Within transition-state theory on r2SCAN+rVV10, the reaction ZrCp(NMe2)3 → Zr(C5H5)(NMe2)2* + NMe2* (ZrCp(NMe2)3 = (cyclopentadienyl)tris(dimethylamido)zirconium) at a full inhibitor layer of butanethiol (bound by BuSH → C4H9S* + ½ H2; 6.1 per nm²) on clean W(110) (1.48 nm² cell, gas at 10 Pa) (remark: not checked against measurements; a surface atom is drawn up, over an unknown barrier; from a constrained structure, not a true saddle; the final products' energy is unknown; with estimated vibrations) is found to have a log10 of the net rate per site in s⁻¹, ignoring competing reactions (150 °C) of -117.4, a log10 of the net rate per site in s⁻¹, ignoring competing reactions (250 °C) of -96.2 and a log10 of the net rate per site in s⁻¹, ignoring competing reactions (350 °C) of -81.8.

Within transition-state theory on r2SCAN+rVV10, the reaction Ru(EtCp)2 → Ru(EtCp)* + EtCp* (Ru(EtCp)2 = bis(ethylcyclopentadienyl)ruthenium) at a full inhibitor layer of (dimethylamino)trimethylsilane (bound by SiMe3(NMe2) → SiC5H14N* + ½ H2; 1.9 per nm²) on bare Cu(110) (1.08 nm² cell, gas at 10 Pa) (remark: not checked against measurements; a surface atom is drawn up, over an unknown barrier; from a constrained structure, not a true saddle; the final products' energy is unknown; the inhibitors move aside, over an unknown barrier; with estimated vibrations) is found to have a log10 of the net rate per site in s⁻¹, ignoring competing reactions (150 °C) of -38.4, a log10 of the net rate per site in s⁻¹, ignoring competing reactions (250 °C) of -31.2 and a log10 of the net rate per site in s⁻¹, ignoring competing reactions (350 °C) of -26.3.